Simulation summary

Task: estimate the DFT (PBE) result for HfZr$_2$TiN$_4$ (space group #25) (ε_[100] = -1%, uniaxial).
Answer: computed bandgap energy 0.00 eV

Task: estimate the DFT (PBE) result for SrMgVO$_4$ (space group #107) (under 10 GPa).
Answer: net magnetic moment μ 0.12 μ_B/atom

Q: What does DFT (PBEsol) give for Mg$_4$Ir$_{10}$CoNiB$_4$ (space group #83) (-1.2% (001) biaxial strain)?
A: The net magnetic moment μ is 0.11 μ_B/atom.

Task: estimate the rev-vdW-DF2 result for AlBN2 (space group P3m1).
Answer: formation energy from the elements -0.70 eV atom⁻¹

Q: What does DFT (PBEsol) give for NbMo (space group #221)?
A: The bulk resistivity × MFP, directional mean is 6.463 10⁻¹⁶ Ω m².

Q: What does PBE+D3(BJ) give for Al$_4$TeSe$_2$S (space group #156)?
A: The harmonic mean of the directional hole effective masses is 0.312 m_e.

Task: estimate the PET-MAD-S 1.6 (machine-learned potential) result for Ba$_2$SI$_2$ (space group #72) (ε_[010] = -3%, uniaxial).
Answer: energy difference ΔE with respect to the unstrained lattice 3.942 meV per atom and axial stress under uniaxial loading (tensile positive) -0.956 GPa

Task: estimate the DFT (r2SCAN) result for RuMoN$_2$ (space group #166) (under 6 GPa).
Answer: (V − V$_0$)/V$_0$ -1.705 %